DFT results

rev-vdW-DF2 gives HI* dissociation into H* and I* on PF3-covered Ru(0001) (PF3 coverage 2.9 nm⁻²) (1.02 nm² cell) (remark: this method missed its lab check on clean surfaces' barriers; the clean surface's value is doubtful; the saddle is mainly another motion than the bond's breaking) an energy of the transition state less that on the clean surface, both relative to the gas of -0.21 eV. rev-vdW-DF2 gives the reaction Rh(C2H4)2(acac)* → Rh(C2H4)2* + acac* on Rh(111) precovered with 11.4 Al per nm² (1.57 nm² cell, acac: acetylacetonate) (remark: this method missed its lab check on clean surfaces' barriers; the layer has a lower arrangement that the search missed; the surface itself rearranges; the search may have missed a lower arrangement of the layer; the clean surface's value is doubtful; it binds differently on the clean surface) an energy of the transition state less that on the clean surface, both relative to the gas of -2.16 eV. rev-vdW-DF2 gives the reaction CH3CH2I* → CH3CHI* + H* on Mo(110) precovered with 2.7 CH2CHCH2 per nm² (1.12 nm² cell) (remark: this method missed its lab check on clean surfaces' barriers; the barrier may be too high, as the path starts above the reactants' lowest state; the clean surface's value is doubtful; a reactant or product has no intact minimum; further bonds break past the saddle) an energy of the transition state less that on the clean surface, both relative to the gas of 0.82 eV. optB88-vdW//rev-vdW-DF2 gives CH3OH(ad) → CH3O(ad) + H(ad) on Cp/Ir(211) (Cp precoverage 1.6 × 10¹⁴ cm⁻²) (1.82 nm² cell) (remark: the same calculation in rev-vdW-DF2 missed its lab check on clean surfaces' barriers; the clean surface's cell may differ in width) an energy of the transition state less that on the clean surface, both relative to the gas of 0.05 eV.